We ran LDA on WTi3N4 in P-3m1 and found that its density is 8.411 g/cm³, its mean distance to the nearest neighbour is 2.115 Å, its lattice constant a is 2.850 Å, its lattice constant c is 10.76 Å and its mean distance from the Ti site to its 6 nearest neighbours is 2.113 Å.
We ran r2SCAN+D4 on zinc-blende BeSe in F-43m, No. 216 and found that its volume is 17.1 Å³ per atom.
We ran TPSS on CdZrTa2O8 in Cm (remark: doubtful: it includes the strain energy of another functional's geometry) and found that its formation energy is -2.64 eV per atom.
When Mo1 S2 Se2 W1 in P-6m2, No. 187 (biaxially strained by -1% in the (0001) plane) is calculated with GFN1-xTB (tight binding) (remark: doubtful: it relaxed to a cell whose proportions differ from the given one's by over 8%), the lowest optical phonon at the zone centre (negative if imaginary) is 25.41 cm⁻¹.
We ran PBEsol on Al1 O2 Rb1 in Fd-3m, No. 227 and found that its shear modulus (Hill average) is 41.48 GPa, its Young's modulus (Hill average) is 108.8 GPa, its elastic constant C11 is 118.8 GPa, its elastic constant C12 is 84.79 GPa and its elastic constant C44 is 74.19 GPa.
We ran LDA on C1 Ge1 Pb1 Se1 in P3m1, No. 156 and found that its volume is 19.0 Å³ per atom.
When Ge1 Sn1 in Pmma, No. 51 is calculated with PBEsol, the density of states within about 0.4 eV of the Fermi level is 0.123 states/eV per atom.
When an ultrathin sheet of Mo1 Te4 W1 (+1.2% in-plane biaxial strain) is calculated with PBE, the electron affinity is 3.95 eV.
We ran SevenNet-0+D3(BJ) (machine-learned potential) on Cs1 Li1 S2 in P3m1, No. 156 and found that its lowest optical phonon at the zone centre (negative if imaginary) is -138.1 cm⁻¹.
We ran GFN1-xTB (tight binding) on AlB3N4 in Imm2 (remark: doubtful: it relaxed to a cell whose proportions differ from the given one's by over 8%) and found that its volume is 11.5 Å³ per atom.
We ran PBE+U+D3 on Ag1 Cs1 O1 in Cmcm, No. 63 and found that its calculated band gap is 1.50 eV.
We ran PBE+U on Eu1 La2 Te4 in I-42d, No. 122 and found that its formation energy is -1.88 eV per atom.
We ran r²SCAN on Ag1 Au2 Ge1 in Amm2, No. 38 (at the lattice parameters of Au2AgSn) and found that its mean distance to the nearest neighbour is 2.855 Å and its mean distance from the Ge site to its 12 nearest neighbours is 3.005 Å.
We ran PBE+D3(BJ) on P2 Pb1 Si1 in P3m1, No. 156 (biaxially strained by +1.6% in the (0001) plane) and found that its lattice constant a is 3.780 Å, its lattice constant c is 8.420 Å, its density is 4.737 g/cm³, its mean distance to the nearest neighbour is 2.359 Å, its shortest distance from Pb to its first shell of neighbours is 2.645 Å and its longest distance from Pb to its first shell of neighbours is 2.645 Å.
When Zr2InC MAX phase in P63/mmc is calculated with r²SCAN, the lattice constant a is 3.363 Å, the lattice constant c is 15.04 Å, the density is 6.971 g/cm³, the mean distance to the nearest neighbour is 2.523 Å, the shortest distance from In to its first shell of neighbours is 3.183 Å and the longest distance from In to its first shell of neighbours is 3.363 Å. When Zr2InC (P63/mmc) is measured, a = 3.34, c = 14.91 Å (MAX phase) and the density is 7.1 g/cm³.
When ScMg2Se3F in P-6m2 (-3% biaxial strain in the (0001) plane) is calculated with rSCAN, the energy relative to the unstrained cell is 21.58 meV/atom and the mean in-plane stress, positive in tension is -6.526 GPa.